Simulation summary

[DFT-HSE06] ZrOsAs (space group P31m), neutral As vacancy (next to 3 Os and 6 Zr), 27-atom cell: electronic density of states near the Fermi level (within about 0.4 eV) = 0.265 states/eV per atom